| Crystal | Space group | Case | Functional | Result |
|---|---|---|---|---|
| cubic Ba2P(110) slab | Fd-3m | 11.6 Å film | r2SCAN+D3(BJ)-ATM+SOC | computed bandgap 0.00 eV |
| Mg2Sc2Ir4B | I4/mmm | (101) surface, 14.0 Å film | DFT (r2SCAN) | E_surf 1.63 J/m² |